## Si(111) covered by 1 ML F (one per top Si atom), etch step (*Si)3Si• + CF4(g) → (*Si)3SiF + CF3(g) (the dangling bond taking F from CF4), 1.15 nm² cell
r2SCAN+rVV10 results
remark: not checked against measurements
ΔE$_{ads}$ before reaction (negative if bound): -0.18 eV
ΔE$_r$ from isolated reactants to desorbed products: -0.20 eV
energy of reaction from the isolated reactants to the adsorbed products, without desorption: -0.39 eV
E$_{des}$ of the gaseous product: 0.19 eV

## hydroxylated monoclinic ZrO2(-111), with 2.3 terminal OH, 2.3 bridging OH and 2.3 H2O per nm², reaction O-H* + GaMe3 → O-GaMe2* + CH4 (first ligand exchange), 1.33 nm² cell
r2SCAN+rVV10 results
remark: not checked against measurements; other bonds change too
adsorption energy of the reactant before it reacts (negative values mean binding): -1.13 eV

## Cl-covered Si(001)-2×1, with one P atom just under the site, reaction GeH4(g) + Cl* → H* + GeH3Cl(g) (exchange with a surface group; the two bonds swap partners) at a surface Si atom, 2.36 nm² cell
RPBE//r2SCAN+rVV10 results
remark: not checked against measurements
adsorption energy of the reactant before it reacts (negative values mean binding): 0.08 eV
reaction energy after desorption of the gaseous product, relative to the separated reactants: 0.02 eV
energy of reaction from isolated reactants to adsorbed products, before any product desorbs: 1.13 eV

## Si(001)-(2×1) with H on the surrounding sites and one subsurface As atom right under the reaction site, reaction Si2H6(g) → SiH3* + SiH3* (dissociative adsorption) at the two atoms of one dimer (bare Si and bare Si), 2.36 nm² cell
r2SCAN+rVV10 results
remark: not checked against measurements
adsorption energy of the reactant before it reacts (negative values mean binding): -0.41 eV
energy change on going from the separated reactants to the product: -1.75 eV

## α-cristobalite SiO2(101) with 4.9 single silanols per nm², reaction O-H* + SiH2I2 → O-SiH2I* + HI (first ligand exchange), 1.63 nm² cell
r2SCAN+rVV10 results
remark: not checked against measurements
adsorption energy of the reactant before it reacts (negative values mean binding): -0.50 eV
reaction energy after desorption of the gaseous product, relative to the separated reactants: -0.37 eV
reaction energy from separated reactants to separated products, best site found: -0.45 eV
energy of reaction from isolated reactants to adsorbed products, before any product desorbs: -0.64 eV
product desorption energy: 0.26 eV

## (0001)-oriented β-Si$_3$N$_4$ capped with Cl and NH at respective areal densities of 6.0 and 6.0 per nm², etch step (*N)2(*NH)SiCl + HCl(g) → (*N)2SiCl2···*NH2 (HCl adding across the Si-N back bond (to *NH)), 1.50 nm² cell
r2SCAN+rVV10 results
remark: not checked against measurements
ΔE$_{ads}$ prior to reaction (< 0 when bound): -0.17 eV
E$_{rxn}$ (product minus isolated reactants): 1.76 eV

## clean Si(001) 2×1, reaction SiH4(g) → SiH3* + H* (dissociative adsorption; SiH3 goes to the Ge atom and H to the Si atom) at neighbouring atoms of two dimers in one row (bare Si and bare Ge), 2.36 nm² cell
RPBE//r2SCAN+rVV10 results
remark: not checked against measurements
adsorption energy of the reactant before it reacts (negative values mean binding): 0.18 eV

## LaF$_3$(0001), ligand transfer F* + Sn(acac)2 → acac* + SnF(acac), which hands acac to a top La atom (originally bonded to 9 F), 1.33 nm² cell
rev-vdW-DF2//r2SCAN+rVV10 results
remark: not checked against measurements
ΔE$_{ads}$ before reaction (negative if bound): -1.20 eV
energy of reaction from the isolated reactants to the adsorbed products, without desorption: -0.88 eV